First-principles data

Crystal & System & Functional & Remark & Result \\
\hline
transition state for diffusion of P into the Si-terminated C54-TiSi2(111) surface & axes a < b < c, 1.5 P atoms/nm², between its most stable site up to 2.15 Å deep and that 2.15 to 4.3 Å deep & rev-vdW-DF2 & the clean surface is partly reconstructed; rough, as the saddle is mainly a motion of other atoms; the saddle leads to a state with a displaced host atom & vibrational frequency of P in the fixed host (lower of two modes across the path) 331 cm⁻¹; vibrational frequency of P in the fixed host (higher of two modes across the path) 341 cm⁻¹ \\
beta-silicon nitride & O-on-N substitution neighboring a B-on-Si substitution, on the N site with 3 Si neighbours at a mean 1.73 Å, net spin 0 μB at charge 0 and 1 μB at charge -1 & HISS + one-dimensional multiphonon theory with HSE06 coupling & one charge is never the lowest (negative U); such values missed their lab check badly, and real capture can be far faster & direct multiphonon capture cross-section at 300 K (electron capture at charge 0) 5.2e-16 cm² \\
in-layer B interstitial defect in free-standing ML 1T-HfS$_{2}$ & - & hybrid DFT (HSE06) & a charge is only barely stable; such values missed their lab check & transition level above valence band (0/-1) 2.07 eV; transition level below conduction band (0/-1) 0.11 eV; transition level relative to the vacuum level (0/-1) -4.99 eV \\
amorphous In-Ga-Zn oxide (In:Ga:Zn = 1:2:1) & O atom (of a hydroxyl; neighbours Zn at 1.98 Å (which has 4 O), Zn at 2.07 Å (4 O); H at 0.974 Å; 0.97 Å from the defect) at interstitial H (charge -1; as a hydroxyl; nearest metals Zn at 2.5 Å, Zn at 2.5 Å, Ga at 2.6 Å, Ga at 2.6 Å and Ga at 2.9 Å) & LAK ΔSCF on r2SCAN geometries & a learned potential made the glass; metals trap two of the electrons, and in HSE06 such forms are almost never as stable as charge +1; includes a lasting rearrangement of the glass; without the cell's charged background, about 0.2 eV higher per unit of positive charge & core-level O 1s binding-energy shift (relative to its element's mean in the defect-free film) 0.52 eV \\